Simulation summary

DFT (PBE) run on Sn2GeSb6Te12, sheet (remark: doubtful: the cell and its end members may not have kept one structure) finished: energy of mixing from GeSb2Te4 and SnSb2Te4 as such sheets = 2.789 meV/atom